Computed values

When ZrPbTe (P4/nmm) is calculated with MS0, the D(E) averaged from about 0.2 eV below to about 0.2 eV above E_F is 0.277 states/eV per atom.
We ran PET-OMAD-S (machine-learned potential) on Mg3RhCd2 (P4/mmm) (remark: without LO-TO splitting) and found that its top zone-centre optical mode is 318 cm⁻¹.
We ran PET-OMAD-S (machine-learned potential) on BaSr3Mg4 (Im-3m) and found that its mean atomic volume is 36.1 Å³ per atom.
We ran DFT-PBEsol on Co2AgAl3 (P4/mmm) (remark: without LO-TO splitting) and found that its top zone-centre optical mode is 374 cm⁻¹.